Calculations on AlIn₄P₄Sb (No. 1) with DFT (r2SCAN) yield an electron effective mass of 0.09 m_e.
Calculations on LiBiOSe (P4/nmm) with MACE-MPA-0+D3(BJ) (machine-learned potential) (remark: without LO-TO splitting) yield a top zone-centre optical mode of 494 cm-1.